Simulation summary

SnTi3 in Pm-3m, lutetium dopant on a titanium site (Lu_Ti), 1 in 24
functional: BEEF-vdW
DOS within ~0.4 eV of E_F: 1.498 states/eV per atom

AgScGe in P-6m2, gallium dopant on a germanium site (Ga_Ge), 1 in 12
functional: r2SCAN meta-GGA
DOS within ~0.4 eV of E_F: 0.256 states/eV per atom

SrZn3Ga in I4mm, neutral Ga vacancy, 25-atom cell
functional: DFT (PBEsol)
DOS within ~0.4 eV of E_F: 0.453 states/eV per atom

Y3GeTe2 in C2/m, hafnium dopant on an yttrium site (Hf_Y) (site 2 of 2), 1 in 18
functional: rev-vdW-DF2
DOS within ~0.4 eV of E_F: 0.354 states/eV per atom